compound  space group  method  result
intermetallic SrAl2Sn2  I4/mmm  r2SCAN  real dielectric function ε1(633 nm) 20; Im(ε) at 633 nm 22
Ca5Mn8O13 (calcium manganese oxide)  R3m  r2SCAN+U  dE_g/dP 23.0 meV/GPa; calculated change in band gap per unit volumetric strain -3.27 eV; calculated direct band gap deformation potential ∂Eg,dir/∂ln V -3.27 eV; log-log slope of magnetic moment versus volume 0.09; bulk modulus B 142 GPa
intermetallic V7Ni  I4/mmm  r2SCAN  maximum sphere-projected spin moment 0.19 Bohr magnetons
Zr6NiAs2  P-62m  r2SCAN  shortest Zr–Ni distance 2.59 Å; shortest Zr–As distance 2.87 Å
LaPtSb  F-43m  r2SCAN+rVV10  calculated minimum direct band gap 0.40 eV; calculated band-gap energy (incl. SOC) 0.22 eV
intermetallic Ag7Zn5  C2/m  r2SCAN  closest Zn–Zn contact distance 2.68 Å; shortest Ag–Zn distance 2.71 Å
Li3AmP2  P-3m1  r2SCAN  D(EF) 0.51 per eV per atom
BiGaTi2S6  P21/m  r2SCAN  log-log slope of magnetic moment versus volume 0.23
intermetallic Y3Ni2Al9  Immm  r2SCAN  (ρλ)_max (worst transport axis) 35.1 ×10⁻¹⁶ Ω m²
Y6PtCu5  Cmmm  r2SCAN  N(EF) with SOC 0.56 per eV per atom; SOC-corrected cohesive energy 4.50 eV atom⁻¹
PdTiO4  Cmmm  r2SCAN  formation energy per atom -1.86 eV atom⁻¹
K2PbF4 (potassium lead fluoride)  Pbam  r2SCAN shifted to the HSE06 gap with spin–orbit coupling  optical absorption edge at 1 μm⁻¹ (direct transitions only) 5.46 eV; calculated absorption threshold measured from the band-gap energy 0.68 eV; optical absorption edge at 10 μm⁻¹ (direct transitions only) 5.49 eV; direct absorption coefficient at 589 nm 0.00 per μm; ideal PCE at 0.5 μm absorber thickness (direct transitions only) 0.0 %